First-principles data

Compound, System, Method, Remark, Formation energy from the bulk rutile polymorph (P42/mnm) [meV per cation], Bulk transformation energy from rutile (P42/mnm) to the polymorph from which the slab was cut [meV per cation]
isolated TiO₂(001) slab of 2 cation layers cleaved from bulk anatase (I41/amd), bare, r2SCAN+rVV10, not checked against measurements; these methods wrongly put other TiO2 phases below rutile, 1159.2, -4.3